r2SCAN gives the CaRu2Ge2(001) surface (I4/mmm) a surface energy of 1.10 J/m2.
r2SCAN+rVV10 predicts that the BaSi7P10(01-1) surface (P1) has a surface energy of 0.95 J/m2.
r2SCAN predicts that the (311) surface of SmPt4In (F-43m) has a surface energy of 1.45 J/m2.
r2SCAN+rVV10 gives the (02-21) surface of La3Te3S (R3c) a surface energy of 0.64 J/m2.
r2SCAN+rVV10 predicts that the (101) surface of scheelite-type CaMoO4 (I41/a) has a surface energy of 0.85 J/m2.
r2SCAN predicts that the SrCaLaCu2ZnSi3(10-16) surface (P63mc) has a surface energy of 1.04 J/m2.
r2SCAN predicts that the Y2Zn4HfO4S5(001) surface (P-4m2) has a surface energy of 0.84 J/m2.
r2SCAN predicts that the Th3NiPt2(130) surface (Cmcm) (spin polarisation off) has a surface energy of 1.26 J/m2.
r2SCAN gives the Sr4Zn3Al3Si17(12-32) surface (R3c) a surface energy of 0.87 J/m2.
r2SCAN gives the Ta2Au6Al(001) surface (C2/m) a surface energy of 1.09 J/m2.
PBEsol gives the Ti4Ta7WRe3Al(331) surface (Fm-3m) a surface energy of 2.76 J/m2.
r2SCAN+U+rVV10 predicts that the CuMoO4-III(110) surface has a surface energy of 0.89 J/m2.